{"formula": "monoclinic AlPt5Sc6", "sg": "P2/m", "xc": "r2SCAN", "avg. Bader charge (Sc) [e]": 1.63, "avg. Bader charge (Pt) [e]": -1.94, "avg. Bader charge (Al) [e]": -0.11}